Within GGA-PBEsol, RbYSe2 [R3m, No. 160] is found to have an E_form of -1.7 eV per atom.
La3TlC [Pm-3m, No. 221] was studied in LAK, where its electronic DOS in a window of about ±0.2 eV centered on the Fermi energy equals 0.458 states/eV per atom.
Within GGA-PBEsol, CaCrMnP2 [I-4m2, No. 119] (-3% (100) biaxial strain) (remark: without LO-TO splitting) is found to have a top zone-centre optical mode of 442 cm⁻¹.
Within GW (G0W0@r2SCAN), Sr3Ga3Ge2SbO14 [P321, No. 150] (+3% equibiaxial strain in (0001), other strain components zero) is found to have a computed minimum direct band gap of 5.333 eV.